Formula & Space group & Theory & Result \\
\hline
Bi2PdSe4O12 & P2_1/c, monoclinic & DFT (r2SCAN) & C46 -12.4 GPa \\
Mg2Cu3SbO6 & R-3c, rhombohedral & DFT (r2SCAN) & C11 193 GPa; C12 57.7 GPa; C13 81.4 GPa; C33 440 GPa; C44 27.0 GPa; C14 -1.1 GPa \\